Calculated properties

Within DFT-HSE06, a neutral N vacancy (VN) (site 7 of 8) in YInAl<sub>6</sub>N<sub>8</sub> [Pm, No. 6] (32-atom cell, from the pure elements) (remark: doubtful: it includes the strain energy of another functional's geometry) is found to have an E<sub>f</sub> of 5.57 eV.

A neutral Sc vacancy (VSc) (next to 2 Ir) in Sc<sub>2</sub>IrPtIn<sub>4</sub> [Amm2, No. 38] (24-atom cell, from the pure elements) was studied in PET-MAD-S 1.6 (machine-learned potential), where its E<sub>f</sub> equals 2.54 eV.